KCuFCl2 [I4/mcm, No. 140], (100) slab, 7.0 Å thick layer
functional: r2SCAN
mean nearest-neighbour distance: 2.280 Å
z_max − z_min of the slab's atomic positions: 6.584 Å
minimum distance between any two atoms: 1.944 Å